Computed values

Within HSE06, Mg on Si's site next to S on C's site in 4H-SiC (P63mc) (4H polytype, charge +1, spin 1/2, on the quasi-cubic site of C and the quasi-cubic site of Si, about C1 symmetry, nucleus: Si with 4 C at 1.85 to 1.89 Å, 1.85 Å from the atom with the most spin) (remark: the isotropic part lacks core polarization) is found to have an isotropic hyperfine constant a(²⁹Si) of 31.5 MHz and a b(²⁹Si) (A∥ = a + 2b) of -1.34 MHz. Within HSE06, Ag_Si in β-silicon nitride (charge -1, spin 1, about Cs symmetry, nucleus: Si with 4 N at 1.67 to 1.74 Å, 3.2 Å from the atom with the most spin) (remark: the isotropic part lacks core polarization) is found to have an isotropic hyperfine constant a(²⁹Si) of 5.72 MHz and a b(²⁹Si) (A∥ = a + 2b) of -0.99 MHz.